Calculated properties

With PBE+U, we obtain for hexagonal Hg$_{3}$RuEu$_{10}$ [P6$_{3}$/mmc, No. 194] a formation energy of -0.22 eV per atom.

With HSE06@PBE, we obtain for trigonal ordered Ga$_{0.5}$Al$_{0.5}$As [P3m1, No. 156] (on the lattice of GaAlP2) a calculated smallest direct gap of 2.156 eV.

Calculations on tetragonal SnPb$_{3}$S$_{4}$ [P4/mmm, No. 123] (+2.4% biaxial strain in the (110) plane, other dimensions held) with optB88-vdW yield an energy relative to the unstrained cell of 12.60 meV/atom and a mean in-plane stress, positive in tension of 3.100 GPa.

Calculations on rhombohedral VMoC$_{2}$ [R$\bar{3}$m, No. 166] with DFT-PBE yield a density of states within about 0.2 eV of the Fermi level of 0.556 states/eV per atom and a mean Fermi velocity of 5.177 10⁵ m/s.

Calculations on monoclinic magnesium metagermanate (MgGeO$_{3}$) [C2/m, No. 12] (on the lattice of MgSiO3) with DFT-PBE yield a bulk modulus of 162 GPa. As measured, unstrained MgGeO3 (ilmenite, R-3) has a bulk modulus of 195 GPa (diamond-anvil powder XRD).

With DFT-PBEsol, we obtain for monoclinic NiSbSe$_{4}$ [P2/m, No. 10] (+1.5% biaxial strain in the (001) plane) a longest distance from Ni to its first shell of neighbours of 2.466 Å and a strain normal to the (001) plane of -1.300 %.

With GLLB-SC, we obtain for rhombohedral B$_{6}$N$_{5}$P [R3, No. 146] (-2.4% biaxial strain in the (0001) plane) a mean electron effective mass of 0.42 electron masses.

With DFT-r2SCAN, we obtain for a sheet of NbWTe4 a density of states within about 0.2 eV of the Fermi level of 0.571 states/eV per atom.

With PET-OMat-S (machine-learned potential), we obtain for LuSbPNF2 [Pm] (+1.6% biaxial strain in the (010) plane) an energy relative to the unstrained cell of 3.638 meV/atom and a mean in-plane stress, positive in tension of 1.860 GPa.

With DFT-PBEsol, we obtain for tetragonal nickel titanium (TiNi) [P4/nmm, No. 129] a density of states within about 0.2 eV of the Fermi level of 1.170 states/eV per atom.

With revPBE, we obtain for trigonal ordered In$_{0.75}$Ga$_{0.125}$Al$_{0.125}$N [P3m1, No. 156] a calculated smallest direct gap of 0.410 eV.

With MACE-MPA-0+D3(BJ) (machine-learned potential), we obtain for monoclinic ordered MoS$_{0.25}$Se$_{0.25}$Te$_{1.5}$ [Pm, No. 6] (+1% uniaxial strain along [010]) a volume of 23.3 Å³ per atom.

Calculations on orthorhombic Zr$_{3}$NbSe$_{8}$ [Pmm2, No. 25] with GFN1-xTB (tight binding) (remark: doubtful: it relaxed to a cell whose proportions differ from the given one's by over 8%) yield a lowest optical phonon at the zone centre (negative if imaginary) of -46.46 cm⁻¹.

With DFT-PBE, we obtain for trigonal Nb$_{3}$SrBa$_{2}$O$_{9}$ [P$\bar{3}$m1, No. 164] a volume of 13.9 Å³ per atom.

With r2SCAN+rVV10, we obtain for monoclinic HfSSe [P2$_{1}$/m, No. 11] (-1.6% uniaxial strain along [001]) a volume of 23.7 Å³ per atom.

Calculations on hexagonal Co$_{6}$ZrGe$_{6}$ [P6/mmm, No. 191] (+4.5% shear strain between [0001] and [1-100]) with DFT-PBEsol yield a density of states within about 0.4 eV of the Fermi level of 0.783 states/eV per atom.

Calculations on rhombohedral ZnPbSSe [R3m, No. 160] with PET-OMAD-S (machine-learned potential) yield a formation energy of -0.47 eV per atom.

With optB88-vdW, we obtain for K2NiF4-type HfSr$_{2}$O$_{4}$ a lowest optical phonon at the zone centre (negative if imaginary) of 48.64 cm⁻¹.

With DFT-PBEsol, we obtain for trigonal ordered Ge$_{0.4375}$Si$_{0.5625}$ [P3m1, No. 156] (remark: doubtful: the gap is so narrow that the bands may be crossed or inverted) a calculated band gap of 0.07 eV.

With DFT-PBE, we obtain for tetragonal Cd$_{3}$SSe$_{2}$ [I$\bar{4}$m2, No. 119] a hole mass (harmonic mean over directions) of 0.204 m_e.

Calculations on orthorhombic ZrGe$_{2}$SiO$_{8}$ [Cmmm, No. 65] (-0.8% biaxial strain in the (001) plane) with DFT-PBEsol yield a volume of 9.7 Å³ per atom.

Calculations on trigonal Al$_{2}$YTiO$_{6}$ [P$\bar{3}$m1, No. 164] with DFT-r2SCAN (remark: doubtful: the average over energy may be far from the value at the Fermi level itself, and can even change the other way) yield a density of states within about 0.2 eV of the Fermi level of 0.252 states/eV per atom.

Calculations on trigonal Cd$_{2}$SbBr [P3m1, No. 156] with DFT (LDA) yield a density of states within about 0.4 eV of the Fermi level of 0.220 states/eV per atom.

With MACE-MPA-0 (machine-learned potential), we obtain for orthorhombic Hf$_{2}$MgO$_{5}$ [Cmcm, No. 63] a lowest optical phonon at the zone centre (negative if imaginary) of 61.38 cm⁻¹.